Calculated properties

| crystal | symmetry | system | theory | remark | result |
|---|---|---|---|---|---|
| In3NSb2 | I-4m2 | neutral N vacancy, 30-atom cell | HSE06 | - | density of states N(E) averaged over approximately EF ± 0.4 eV 0.239 states/eV per atom |
| monoclinic Co1 Pt6 Rh2 Sc3 | C2/m | - | SOGGA11 | - | density of states N(E) averaged over approximately EF ± 0.4 eV 0.918 states/eV per atom; spin polarization P close to the Fermi level -20.40 %; maximum atom-resolved spin moment 1.570 μ_B; energy relative to the composition-weighted average of ScRhPt2 and ScCoPt2 in their P4/mmm forms 2.707 meV/atom |
| Mo2SeS3 | Pm | sheet, 1 layer | mTASK | doubtful | ionization potential 5.99 eV |
| orthorhombic Ge1 O4 Rh1 (010) surface | Cmmm | 12.6 Å film | PBEsol | - | work function 6.74 eV |
| tetragonal C1 Ca1 Ge2 Mo2 | P4/mmm | neutral Ca_Mo defect, 24-atom cell | r²SCAN | - | average displacement of first-nearest-neighbor atoms away from the defect site 0.101 Å; largest atomic shift in the host crystal 0.109 Å |
| YHfSb | P4/nmm | - | PBEsol | - | minimum optical phonon frequency ω_min at the Γ point (imaginary modes negative) 87.76 cm^-1 |
| Ti3W | Cmcm | (001) surface, 8.8 Å film | vdW-DF-cx | - | work function 4.39 eV |
| Ca2Ni3ZnSi4 | C222 | Pt substituting for Ni (4-fold site), 1 in 9 | HSE06 | - | substitutional energy -1.30 eV |
| La3BiO3 | C2/m | S substituting for O (site 3 of 3), 16.7% S | HSE06 | - | calculated max. energy gap near EF 0.694 eV; calculated E_gap (HOMO-LUMO) 0.694 eV |
| trigonal Au1 In2 Ni1 (10-10) surface | P-3m1 | 3.6 Å film | HSE06 | - | calculated bandgap 0.00 eV |
| LiMnO4 | Cmcm | Na substituting for Li, 1 in 8 | r²SCAN | - | length of lattice vector a 5.499 Å; lattice constant b 8.372 Å; c-axis lattice parameter 6.388 Å; doped-site bond distance d_avg, averaged over the 6 nearest neighbours 2.310 Å; ΔV_atom/V_atom 3.088 % |
| tetragonal Fe1 Mn1 Si2 | P4/mmm | neutral Mn_Si defect, 32-atom cell | PBEsol | - | density of states N(E) averaged over approximately EF ± 0.4 eV 0.735 states/eV per atom; spin polarization P close to the Fermi level 8.06 %; net magnetic moment of the simulation cell (spin only) 1.469 μ_B; maximum atom-resolved spin moment 2.211 μ_B |
| cubic Fe1 Ru1 Sn1 Zr1 (110) surface | F-43m | 8.9 Å film | MACE-MPA-0 (machine-learned potential) | - | γ_surf 1.56 J m-2 |
| tetragonal C1 In2 Ti4 | I41/amd | Zr_Ti defect (13-fold site), 1 in 16 | HSEsol | - | density of states N(E) averaged over approximately EF ± 0.4 eV 0.559 states/eV per atom |
| tetragonal S2 Ta3 | I4/mmm | neutral C_i defect, 25-atom cell, from the pure elements | LDA | doubtful: it includes the strain energy of another functional's geometry | energy of formation 1.61 eV |
| rhombohedral As1 Co3 O8 | R-3m | Bi_As defect, 1 in 4 | r²SCAN | - | length of lattice vector a 5.585 Å; c-axis lattice parameter 14.16 Å; doped-site bond distance d_avg, averaged over the 6 nearest neighbours 2.145 Å; ΔV_atom/V_atom 3.441 % |